Calculated properties

We ran PBEsol on the (100) surface of Fe3Ir (space group Pmmn) (6.0 Å film) (remark: doubtful) and found that its E_vac − EF is 5.2 eV. When a (110)-oriented Au3 Cu1 surface (space group Pmmm) (t_film = 8.1 Å) is calculated with r2SCAN, the E_vac − EF is 5.0 eV. When a bromine-on-selenium substitution (2-fold site) in a sheet of Ga1 Sb1 Se2 Te1 (1/8 substitution) is calculated with LDA (remark: doubtful), the E_vac − EF is 5.3 eV. When a (101)-oriented Co8 Sn1 surface (space group I4/mmm) (t_film = 9.7 Å) is calculated with r2SCAN, the E_vac − EF is 4.1 eV. When the (100) surface of Nb4CrN5 (space group I4/m) (10.3 Å film) is calculated with HSE06 (remark: doubtful), the E_vac − EF is 3.2 eV. We ran optB88-vdW on the (10-10) surface of Nb2ZnAl3 (space group P63/mmc) (8.9 Å film) and found that its E_vac − EF is 4.5 eV. We ran r2SCAN+SOC on a two-dimensional crystal of Pt1 Se3 Ta1 Te1 (space group Cm) (4-layer slab) (remark: doubtful) and found that its E_vac − EF is 4.3 eV. We ran HSE06 on a (10-10)-oriented Cu3 Zr1 surface (space group P63/mmc) (t_film = 9.7 Å) and found that its E_vac − EF is 3.7 eV. We ran PBEsol on a (11-20)-oriented O2 Sn1 V1 surface (space group R-3m) (t_film = 7.6 Å) (remark: doubtful: the cells may be in different spin or electronic states, so their differences needn't come from the stated change) and found that its E_vac − EF is 3.7 eV. We ran HSE06 on a (11-20)-oriented Ba1 La1 Pd2 Sb2 surface (space group P-3m1) (t_film = 4.6 Å) and found that its E_vac − EF is 4.3 eV. We ran r2SCAN+D3(BJ) on a (10-11)-oriented Al6 Cu7 surface (space group R-3m) (t_film = 12.4 Å) and found that its E_vac − EF is 4.6 eV. We ran HISS on the (100) surface of Pt5Ge2 (space group C2/c) (10.7 Å film) and found that its E_vac − EF is 5.1 eV. We ran WC on the (001) surface of Te (space group Pm-3m) (9.5 Å film) and found that its E_vac − EF is 4.5 eV. Measurements on Te (phase not stated) find a work function of 4.95 eV (listed as electronic, not thermal, work function). We ran HSE06 on a (100)-oriented slab of Mo1 Ta3 (approximately 9 Å thick, {110} in cubic notation, with vanadium replacing the outermost molybdenum) and found that its E_vac − EF is 4.9 eV. When a (010)-oriented Ir1 Mg1 P1 surface (space group P21/c) (t_film = 5.2 Å) is calculated with PBEsol, the E_vac − EF is 4.5 eV. We ran r2SCAN on a (110)-oriented Cu2 Li1 Si1 surface (space group Fm-3m) (t_film = 8.0 Å) and found that its E_vac − EF is 4.0 eV.